According to r2SCAN meta-GGA, PdPt4Cu4 [I4/mmm] has a partial DOS of Pd 4d states at E_F per eV and Pd atom of 0.41, a partial DOS of Pt 5d states at E_F per eV and Pt atom of 0.74 and a partial DOS of Cu 3d states at E_F per eV and Cu atom of 0.20.

According to r2SCAN meta-GGA, Cs2LiF3 [C2/m] has a valence-band separation E_v1 − E_v2 of 0.01 eV.

According to r2SCAN meta-GGA, La21Co8Sn7C12 [Fm-3m] has an average volume of lanthanum atoms by Bader partitioning of 24.5 Å3, an average volume of cobalt atoms by Bader partitioning of 13.9 Å3, an average volume of tin atoms by Bader partitioning of 45.2 Å3 and an average volume of carbon atoms by Bader partitioning of 14.4 Å3.

According to r2SCAN meta-GGA, BaPd2Ge [Pmmn] has a Drude plasma frequency of 3.78 eV, a v_F,rms of 6.06 ×10⁵ m/s, a ρλ of 23.6 ×10⁻¹⁶ Ω m², a smallest intraband plasma frequency of 0.89 eV, a largest intraband plasma frequency of 4.67 eV and a ρλ along the most favorable axis of 15.5 ×10⁻¹⁶ Ω m².

According to r2SCAN meta-GGA, TiP3TeO12 [R3c] has an electric field gradient V_zz at Ti of 0.29 ×10²¹ V/m², a η of the EFG at Ti of 0.00, an abs(C_Q) for Ti of 1.73 MHz, a highest NQR transition frequency for Ti of 0.370 MHz, an electric field gradient V_zz at P of -2.28 ×10²¹ V/m² and a η of the EFG at P of 0.80.

At the r2SCAN+rVV10 level, Ba2Cu2Se2S [C2/m] shows an elastic constant C46 of 2.6 GPa.

At the r2SCAN meta-GGA level, Fe4AlGe [C2/m] shows a Drude plasma frequency of 5.51 eV, a v_F,rms of 5.84 ×10⁵ m/s, a ρλ of 10.7 ×10⁻¹⁶ Ω m², a smallest intraband plasma frequency of 4.90 eV, a largest intraband plasma frequency of 6.11 eV and a ρλ along the most favorable axis of 9.00 ×10⁻¹⁶ Ω m².

At the r2SCAN meta-GGA level, La5Pb4 [Pnma] shows a N(E_F) including spin-orbit coupling of 0.42 per eV per atom.

At the r2SCAN meta-GGA level, Sr2PdO4 [Pbam] shows a hull distance of 80 meV atom⁻¹, a cohesive energy of the solid of 4.71 eV/atom and a theoretical density of 5.78 g/cm3.

According to r2SCAN+rVV10, C24H20CdN10O6 [P-1] has a ΔH_f of -0.08 eV/atom.

According to r2SCAN meta-GGA, Sr3Lu(BO3)3 [R-3] has an ab-plane effective electron mass of 0.48 m₀ and an electron m* (∥ c) of 0.55 m₀.

At the r2SCAN meta-GGA level, GaAl14Ge [Amm2] shows a computed band gap of 0.00 eV.